DFT results

PBEsol predicts that Fe9Co2Ni (space group P4/mmm, #123) (remark: without LO-TO splitting) has a top zone-centre optical mode of 319 cm^-1.
PET-OMat-S (machine-learned potential) predicts that ZrRhPdCu (space group Pmmm, #47) (remark: without LO-TO splitting) has a top zone-centre optical mode of 211 cm^-1.
MACE-MPA-0 (machine-learned potential) gives Ba2P2O7 (space group C2/m, #12) (remark: without LO-TO splitting) a top zone-centre optical mode of 1024 cm^-1.
MACE-MPA-0 (machine-learned potential) gives CsKPdSe2 (space group Imm2, #44) (remark: without LO-TO splitting) a top zone-centre optical mode of 212 cm^-1.
PET-OMat-S (machine-learned potential) gives LaVMnP2 (space group I-4m2, #119) (remark: without LO-TO splitting) a top zone-centre optical mode of 372 cm^-1.
LDA gives ZnTiF6 (space group P-31c, #163) (remark: without LO-TO splitting) a top zone-centre optical mode of 748 cm^-1.
PBEsol predicts that Ti2Nb3Co5 (space group P4/mmm, #123) (remark: without LO-TO splitting) has a top zone-centre optical mode of 293 cm^-1.
MACE-MPA-0 (machine-learned potential) predicts that RbNaMnH6 (space group F-43m) (remark: without LO-TO splitting) has a top zone-centre optical mode of 1682 cm^-1.
rVV10 gives C16H22Br6F2Sb2Sn (space group P-1, #2) (remark: without LO-TO splitting) a top zone-centre optical mode of 3127 cm^-1.
SevenNet-l3i5 (machine-learned potential) predicts that Hg5Mg2S7 (space group R-3m, #166) (remark: without LO-TO splitting) has a top zone-centre optical mode of 294 cm^-1.
SevenNet-l3i5 (machine-learned potential) predicts that VPdAu6 (space group C2/m, #12) (remark: without LO-TO splitting) has a top zone-centre optical mode of 168 cm^-1.
MACE-MPA-0 (machine-learned potential) gives BeCdSnGeP4 (space group I-4) (remark: without LO-TO splitting) a top zone-centre optical mode of 462 cm^-1.